Calculated properties

CCSD(T)//ωB97X-D3(BJ) run on Co(CO)3 + F⁻ channel of DEA to gaseous CoF(CO)3 (remark: not checked against measurements; some of this molecule's thresholds have a large triples correction; a ground state's spin is unsure; spin-contaminated) finished: 0 K thermochemical threshold energy = 0.93 eV
CCSD(T)//ωB97X-D3(BJ) run on gas-phase dissociative electron attachment e⁻ + ZnMe(SiMe3) → ZnMe + SiMe3⁻ (remark: not checked against measurements) finished: 0 K thermochemical threshold energy = 2.10 eV
r2SCAN+rVV10 on rescaled rev-vdW-DF2 geometries run on outward C diffusion at the (0001) surface of ferromagnetic Co, carbon at 2.1 atoms per nm², moving from its lowest energy minimum at depths of 2.15 to 4.3 Å to its lowest at depths up to 2.15 Å (remark: the same calculation in rev-vdW-DF2 missed its lab check; a lower route may have been missed) finished: overall ΔE‡ (no ZPE correction) = 2.05 eV
r2SCAN meta-GGA run on In-Ga-O in the amorphous phase (In:Ga at. ratio 3:1), O atom (bonded to 3 In and 1 Ga; 3.51 Å from the defect) at an O vacancy holding one H (charge +1; as H on metal; the missing O was bonded to 3 In; nearest metals In at 2.2 Å, In at 2.5 Å, In at 2.6 Å, In at 2.8 Å and Ga at 3.0 Å) (remark: not checked against measurements; a learned potential made the glass; without the cell's charged background, about 0.2 eV higher per unit of positive charge; with the core hole its sign may differ) finished: initial-state O 1s binding energy relative to the average for oxygen in the defect-free film = -0.12 eV, change in the atom's initial-state O 1s binding energy on introducing the defect = -0.01 eV
ωB97M-V//ωB97X-D3(BJ) run on gas-phase dissociation IrCp(vtms)(CO)⁻ → Ir(vtms)(CO)⁻ + Cp, vtms: vinyltrimethylsilane (remark: not checked against measurements; the ion is at best metastable; a dipole-bound anion wouldn't show in this basis) finished: E_diss at 0 K = 2.29 eV
PBEsol ΔSCF on r2SCAN+rVV10 geometries run on bare GaAs(110), surface As atom (bonded to 2 Ga, and to O of the adsorbate; 0.2 Å above the adsorbate-free surface's top heavy atom) beside adsorbed atomic O, coverage 0.74 per nm² (remark: its lab check passed, but had no case like this; a bond of the surface opens) finished: arsenic 3d5/2 core-electron binding energy shift (ΔCEBE) from the same level in the substrate = 0.51 eV
HSE06-D3(BJ)//r2SCAN+rVV10 with a ωB97M-V cluster correction run on amorphous SiO2 with 4.1 F/nm², etch step (*O)SiF3 + CF3(g) → *O• + SiF3(CF3)(g) (CF3• breaking the last Si-O back bond, from the Si side; once the site has reacted with 1 HF), initial first coordination shell of one Si: F at 1.56, 1.56, 1.57 Å and O at 1.60 Å, in-plane cell area 1.45 nm² (remark: not checked against measurements; one patch of a glass that a learned potential made; one site of one small amorphous model; the surface is metastable, as it has a lower form) finished: adsorption energy before reaction (negative if bound) = -0.26 eV, net reaction energy including product desorption, relative to the separated reactants = 2.62 eV, reaction energy before product desorption, relative to the separated reactants = 2.29 eV, reaction energy of the product desorption step = 0.33 eV
LAK on r2SCAN geometries run on amorphous indium gallium zinc oxide with an atomic ratio of In:Ga:Zn = 1:1:4, Zn atom (bonded to 4 O; 2.78 Å from the defect) at interstitial H (charge -1; as a hydroxyl; nearest metals Zn at 2.5 Å, Zn at 2.7 Å, Zn at 2.8 Å, Zn at 2.8 Å and Ga at 3.0 Å) (remark: such values missed their lab check; a learned potential made the glass; metals trap two of the electrons, and in HSE06 such forms are almost never as stable as charge +1; the sign means little, as η is near 1) finished: electric quadrupole interaction constant C_Q(⁶⁷Zn) = -20.6 MHz
PBEsol ΔSCF on r2SCAN+rVV10 geometries run on bare Ru(0001), C atom (bonded to 3 H and C; one of 8 alike) of intact adsorbed Hf(NEt2)4, coverage 0.63 per nm² (remark: not checked against measurements) finished: core-level C 1s binding-energy shift (relative to C bonded to 3 H and C in gaseous Hf(NEt2)4, after adding the adsorbate-free surface's work function) = -0.21 eV
PBEsol on HSE06 geometries run on AlN, substitutional Ga impurity at the Al site next to a missing Al atom, charge -1, spin 1, about C1 symmetry, nucleus: Al with 4 N at 1.87 to 1.90 Å, 1.87 Å from the atom with the most spin (remark: the isotropic part lacks core polarization) finished: isotropic component of the aluminum-27 hyperfine interaction = -11.0 MHz, axial part b of the aluminum-27 hyperfine interaction (A∥ = A_iso + 2b) = 0.49 MHz
DFT-LDA run on Pca2₁ ZrO2 with 6.25% Er on cation sites, compensated by vacancies on 1.56% of O sites, Zr30Er2O63 SQS (one configuration), (001) film strained biaxially by +2%, collective polarization reversal, o-t-o path (remark: not checked against measurements; the tetragonal structure is no minimum here, so the path may pass by others) finished: polarization switching barrier = 34.7 meV per formula unit, energy difference between the reversed and initial states at fixed dopant positions = 10.0 meV per formula unit, spontaneous polarization Ps (half the switched charge along c) = 45.7 μC/cm2
RPBE//rev-vdW-DF2 run on *Pt(C2H5)F5 → *Pt(C2H4)F5 + *H over Pt(111) (remark: this method puts whole depositions too far uphill) finished: energy change of the surface reaction, each species adsorbed on its own = 0.36 eV
r2SCAN meta-GGA run on corundum (Al2O3), substitutional Hf impurity at the Al site next to a substitutional N impurity at the O site, net charge 0 e (remark: such values missed their lab check) finished: initial-state ΔEB(O 1s) w.r.t. perfect crystal (avg. of 2 atoms at r = 2.2 Å from defect center, lower-valued of 2 site types at this r) = -0.01 eV, O 1s BE(defective) − BE(pristine), initial state only, single atom, higher-valued of 2 kinds of site at 2.2 Å from the defect centre = 0.24 eV, defect-induced change in the 1s binding energy of one oxygen atom 2.3 Å from the center of the defect (initial-state model, relative to the perfect crystal) = 0.35 eV, defect-induced change in the 1s binding energy of one oxygen atom 2.8 Å from the center of the defect (initial-state model, relative to the perfect crystal) = 0.00 eV, defect-induced change in the 1s binding energy of one oxygen atom 3.0 Å from the center of the defect (initial-state model, relative to the perfect crystal) = 0.11 eV, defect-induced change in the 1s binding energy of one oxygen atom 3.1 Å from the center of the defect (initial-state model, relative to the perfect crystal) = 0.00 eV
r2SCAN with semicore states run on amorphous Ga2O3, Ga atom (bonded to 4 O at 1.80 to 1.89 Å) (the lower in coupling of 2 such), defect-free, quenched sample 7 (remark: such values missed their lab check; a learned potential made the glass) finished: ⁷¹Ga quadrupolar coupling constant C_Q = -18.8 MHz
RPBE//rev-vdW-DF2 run on dissociation of adsorbed Si3H8 into SiH3SiH2SiH2* and H* on the Co/Si-terminated (100) surface of CoSi at a Cp precoverage of 1.9 nm⁻², surface cell area 1.56 nm² finished: TS energy vs. gas-phase reactant = -1.09 eV
HISS run on O vacancy with added NH near the interface of SiO2 on Si0.75Ge0.25(001) strained to Si, depth in Si0.75Ge0.25 = 0.3 Å, relative to interface 1 (remark: one site in one model; shallow levels aren't counted) finished: lowest-energy charge state over the entire Si0.75Ge0.25 bandgap = 0.00 e